Simulation summary

| Formula | Space group | Case | Theory | Remark | Result |
|---|---|---|---|---|---|
| CuHgAs | P4/nmm | at 1.5 GPa | PBEsol | - | D(E) averaged from about 0.2 eV below to about 0.2 eV above EF 0.317 states/eV per atom |
| MoLa2N2O2 | P-6m2 | at 2.5 GPa | PBE | - | D(E) averaged from about 0.2 eV below to about 0.2 eV above EF 0.228 states/eV per atom; largest atomic spin magnetic moment 0.927 μB |
| Bi2PrO4I | P4/mmm | - | r²SCAN | - | D(E) averaged from about 0.2 eV below to about 0.2 eV above EF 0.120 states/eV per atom; degree of spin polarisation around EF 83.94 %; largest atomic spin magnetic moment 1.887 μB |
| CuAl2-type Ta2Ni | I4/mcm | - | PBEsol | - | D(E) averaged from about 0.2 eV below to about 0.2 eV above EF 1.004 states/eV per atom; directionally averaged bare plasma frequency 3.981 eV; Drude ħω_p (ab-plane component) 3.725 eV; intraband plasma energy for polarisation parallel to the c axis 4.449 eV; ρ0λ averaged over transport directions 9.838 10⁻¹⁶ Ω m²; product of resistivity and electron mean free path in the ab plane 11.01 10⁻¹⁶ Ω m² |
| Al2CuIrSc4 | R-3m | -1% biaxial strain in the (0001) plane | PBEsol | - | D(E) averaged from about 0.2 eV below to about 0.2 eV above EF 0.608 states/eV per atom |
| WTiZrSi6 | P2 | +0.75% biaxial strain in the (001) plane | r²SCAN | - | D(E) averaged from about 0.2 eV below to about 0.2 eV above EF 0.243 states/eV per atom; strain energy Es 2.187 meV/atom; ⟨σ∥⟩ (tension positive) 3.151 GPa |
| InAgSSe | R3m | - | PBE+D3(BJ) | - | D(E) averaged from about 0.2 eV below to about 0.2 eV above EF 0.242 states/eV per atom; mean magnitude of the group velocity on the Fermi surface 3.892 10⁵ m/s |
| RuCoAl | I4mm | - | PBE | - | D(E) averaged from about 0.2 eV below to about 0.2 eV above EF 0.741 states/eV per atom; mean magnitude of the group velocity on the Fermi surface 2.992 10⁵ m/s; degree of spin polarisation around EF 12.17 %; largest atomic spin magnetic moment 1.426 μB |
| ordered In0.6Al0.4As0.2Sb0.8 | R3m | - | BLYP | doubtful | D(E) averaged from about 0.2 eV below to about 0.2 eV above EF 0.031 states/eV per atom |
| gray tin (Sn) | - | - | AM05 | - | D(E) averaged from about 0.2 eV below to about 0.2 eV above EF 0.068 states/eV per atom |
| GeSi3C3Sn | P3m1 | +1.5% biaxial strain in the (0001) plane | AM05 | - | D(E) averaged from about 0.2 eV below to about 0.2 eV above EF 0.119 states/eV per atom |
| TiWRh2 | P4/mmm | - | MS2 | - | D(E) averaged from about 0.2 eV below to about 0.2 eV above EF 0.813 states/eV per atom; mean magnitude of the group velocity on the Fermi surface 4.362 10⁵ m/s |
| AlNiMn | P6_3/mmc | +2% uniaxial strain along [1-100], other dimensions held | LDA | - | D(E) averaged from about 0.2 eV below to about 0.2 eV above EF 0.686 states/eV per atom; degree of spin polarisation around EF -38.78 %; largest atomic spin magnetic moment 2.997 μB |
| SnV6Sb | Pm-3 | - | PBE | - | D(E) averaged from about 0.2 eV below to about 0.2 eV above EF 0.966 states/eV per atom; G_Hill 60.78 GPa; Young's modulus E in the Hill approximation 162.8 GPa; elastic stiffness c11 294.4 GPa; elastic stiffness c12 106.0 GPa; elastic stiffness c44 44.99 GPa |
| NiCoGe2 | Pmn2_1 | - | PBEsol | - | D(E) averaged from about 0.2 eV below to about 0.2 eV above EF 0.395 states/eV per atom |
| NbWO4 | P-6m2 | -1% biaxial strain in the (0001) plane | r²SCAN+D3(BJ) | - | D(E) averaged from about 0.2 eV below to about 0.2 eV above EF 0.428 states/eV per atom |
| CdSiSb2 | R3m | on the lattice of PbSiSb2 | rev-vdW-DF2 | - | D(E) averaged from about 0.2 eV below to about 0.2 eV above EF 0.813 states/eV per atom; mean magnitude of the group velocity on the Fermi surface 3.863 10⁵ m/s |
| Ag | Fm-3m | - | r²SCAN | - | D(E) averaged from about 0.2 eV below to about 0.2 eV above EF 0.258 states/eV per atom; mean magnitude of the group velocity on the Fermi surface 14.71 10⁵ m/s |
| B2 AlCo | - | - | r²SCAN | - | D(E) averaged from about 0.2 eV below to about 0.2 eV above EF 0.357 states/eV per atom; mean magnitude of the group velocity on the Fermi surface 3.266 10⁵ m/s |
| ThAl | Cmcm | - | LDA | - | D(E) averaged from about 0.2 eV below to about 0.2 eV above EF 0.999 states/eV per atom; mean magnitude of the group velocity on the Fermi surface 3.565 10⁵ m/s |
| rock-salt NbC | Fm-3m | at 4.5 GPa | PBEsol | - | D(E) averaged from about 0.2 eV below to about 0.2 eV above EF 0.354 states/eV per atom; mean magnitude of the group velocity on the Fermi surface 8.299 10⁵ m/s |
| NiCo2FeB2 | Fmm2 | -2% biaxial strain in the (100) plane | WC | - | D(E) averaged from about 0.2 eV below to about 0.2 eV above EF 0.946 states/eV per atom; degree of spin polarisation around EF -49.20 %; largest atomic spin magnetic moment 1.953 μB |
| AlYAs2 | P4/mmm | - | r²SCAN+rVV10 | doubtful | D(E) averaged from about 0.2 eV below to about 0.2 eV above EF 0.217 states/eV per atom |
| β-SrSi2 | I41/amd | -3% biaxial strain in the (110) plane | PBE | - | D(E) averaged from about 0.2 eV below to about 0.2 eV above EF 0.299 states/eV per atom; strain energy Es 19.29 meV/atom; ⟨σ∥⟩ (tension positive) -4.742 GPa |